First-principles data

a-Si3N4 with 4.3 NH2/nm² and 4.3 NH/nm², reaction [C5H7O2]* + MoO2Br2 → Br* + [C5H7O2]MoO2Br at a full inhibitor layer of acetylacetone (enol) (bound by Hacac + NH2* → C5H7O2* + NH3; 3.4 per nm²), 10 Pa gas pressure, 1.16 nm² cell by transition-state theory on rev-vdW-DF2//r²SCAN+rVV10 (remark: not checked against measurements; a higher saddle may lie on the way; its edge-sharing tetrahedra may be unusually reactive; one patch of a glass that a learned potential made; the slab has a lower form; with estimated vibrations) => log10 of the site-normalized net reaction rate in s⁻¹ at 250 °C, with competing channels neglected -25.2, log10 of the site-normalized net reaction rate in s⁻¹ at 400 °C, with competing channels neglected -19.7, log10 of the site-normalized net reaction rate in s⁻¹ at 550 °C, with competing channels neglected -16.1
Rh(CH2CHCH2)(CH2CHCH)(ads) → Rh(CH2CHCH2)(ads) + CH2CHCH(ads) on RhSi(011) with Si termination, MnP structure type, axes b < a < c by optB88-vdW//rev-vdW-DF2 (remark: this method puts whole depositions too far uphill) => surface reaction energy ΔE, each adsorbate in its own cell -0.27 eV
amorphous hydrogenated carbon (a-C:H) containing 36 at.% hydrogen (C96H54 model), one CO2 molecule, at rest in the lowest-energy site of one cell, centered 2.05 Å from the nearest atom of the pristine glass, shortest contact O–H 2.27 Å by r²SCAN+rVV10 (remark: the glass is a bond-switching model; for the intact gas, which may also react with the glass) => harmonic wavenumber ν̃ of the 7th highest guest mode in a rigid glass matrix 160 cm^-1, harmonic wavenumber ν̃ of the 8th highest guest mode in a rigid glass matrix 150 cm^-1, harmonic wavenumber ν̃ of the 9th highest guest mode in a rigid glass matrix 80 cm^-1
silanol-terminated SiO2 (α-cristobalite, (101) face) with 4.9 single ≡Si–OH sites per nm², C atom (bonded to 3 H and Al; one of 2 alike) of intact adsorbed AlHMe2, coverage 0.61 × 10¹⁴ cm⁻² by r²SCAN on r²SCAN+rVV10 geometries => ground-state q_Bader(C) -0.71 e, net Bader charge of the core-ionized carbon atom, core-hole charge included -1.36 e, adsorbate Bader electron gain in the core-hole state (overstates charge transfer) 0.08
OH-terminated m-ZrO2(-111) (4.5 bridging OH nm⁻²), surface Zr atom (bonded to 6 O, and to O of the adsorbate; 1.5 Å below the adsorbate-free surface's top heavy atom) beside intact adsorbed acetic acid, coverage 0.75 × 10¹⁴ cm⁻² by r²SCAN+rVV10 (remark: at best metastable, as a reacted form is lower; a bond of the surface opens) => smallest bond length d(Zr–O) 2.09 Å, largest bonded Zr–O distance 2.28 Å, Zr–O bond length to the adsorbate 2.22 Å
amorphous indium gallium zinc oxide with an atomic ratio of In:Ga:Zn = 2:1:2, Zn atom (bonded to 4 O; 2.74 Å from the defect) at interstitial H (charge +1; as a hydroxyl; nearest metals In at 2.6 Å, In at 2.7 Å, Zn at 2.7 Å, Zn at 2.8 Å and Zn at 3.0 Å) by LAK on r²SCAN geometries (remark: such values missed their lab check; a learned potential made the glass) => ⁶⁷Zn NMR quadrupolar coupling parameter C_Q 39.3 MHz
clean Ir(111), surface Ir atom (bonded to 9 Ir, and to O of the adsorbate; 0.1 Å above the adsorbate-free surface's top heavy atom) beside intact adsorbed acetic acid, coverage 0.98 × 10¹⁴ cm⁻² by r²SCAN ΔSCF on r²SCAN+rVV10 geometries => Ir 4f7/2 core-electron binding energy (CEBE) from EF on a scale anchored to one measured line 60.70 eV, Ir 4f7/2 BE shift from the substrate signal -0.11 eV, Ir 4f7/2 core-level shift excluding final-state screening, relative to the same line of the substrate -0.14 eV, final-state term of ΔEB(Ir 4f7/2) relative to the substrate peak 0.03 eV
reaction CCl2I2(g) + e⁻ → CClI2⁺(g) + Cl(g) + 2e⁻ by CCSD(T)//ωB97X-D3(BJ) => thermochemical threshold at 0 K 10.42 eV